Calculated properties

ordered CdS0.5Te0.5 [P3m1, no. 156] was studied in PBE, where its G_Hill equals 13.72 GPa, its VRH-averaged elastic modulus E equals 37.07 GPa, its C11 equals 60.27 GPa, its C12 equals 33.51 GPa, its C13 equals 28.39 GPa and its C33 equals 71.72 GPa.
A sheet of WMoSe4 [C2/m] (2 layers) was studied in PBE+D3(BJ), where its mean nearest-neighbor separation equals 2.533 Å, its thickness between the outermost atoms equals 9.760 Å and its average layer-to-layer distance equals 6.397 Å.
Within AM05, zinc-blende boron arsenide is found to have a polycrystalline P-wave velocity of 7.719 km s⁻¹, a vt (polycrystal) of 4.961 km s⁻¹ and a Debye temperature derived from elastic moduli of 679.3 K. Measurements on BAs (F-43m) find a Debye temperature of 800 K (zincblende).
HfTa2Ge2Si4 [C222] was studied in optB86b-vdW (remark: doubtful: it includes the strain energy of another functional's geometry), where its enthalpy of formation equals -0.42 eV/atom.
Al substituting for Mo in WMoTe4 [P-6m2] (1 in 4) was studied in rev-vdW-DF2 (remark: doubtful: the moment doesn't fit the electron count, so bands are partly filled on this k-mesh), where its total magnetic moment per cell equals 0.825 Bohr magnetons and its maximum site-projected spin moment equals 0.184 Bohr magnetons.
The (110) face of zinc-blende gallium arsenide [F-43m, no. 216] (d_slab = 6.1 Å) was studied in PBE+D3(BJ), where its electron affinity (EA) equals 4.65 eV. As measured, it has an electron affinity of 4.07 eV (single crystal, (110) face, photoelectric threshold minus gap).
Within LDA, a neutral vacant Li site in rock-salt lithium fluoride (32 atoms per supercell) is found to have a computed largest eigenvalue gap in the neighborhood of the Fermi level of 8.613 eV and a computed HOMO-LUMO energy gap ΔEHL of 0.000 eV. Experimentally, undoped LiF (Fm-3m) has a band gap of 13.6 eV (direct).
The (100) face of PtIrGeSi [Pmn21, no. 31] (d_slab = 7.2 Å) was studied in PBE, where its electronic density of states near the Fermi level (within about 0.2 eV) equals 0.480 states/eV per atom.